Computed values

[r2SCAN+rVV10] UCdBi2 (space group P4/mmm): occupied Bi 6s band centre relative to EF = -11.09 eV, electron occupation of the 6p subshell per bismuth atom = 3.4, occupied Bi 6p band centre relative to EF = -2.79 eV
[r2SCAN+rVV10] Y7SbSe5 (space group Cmcm): occupied Se 4p band centre relative to EF = -5.07 eV
[r2SCAN+rVV10] AgSn2Se3S (space group R-3m): occupied Se 4p band centre relative to EF = -3.55 eV, electron occupation of the 3p subshell per sulfur atom = 4.6, occupied S 3p band centre relative to EF = -4.02 eV
[r2SCAN+rVV10] NiGa2Te4 (space group P1): occupied Te 5s band centre relative to EF = -11.36 eV, electron occupation of the 5p subshell per tellurium atom = 4.3, occupied Te 5p band centre relative to EF = -2.90 eV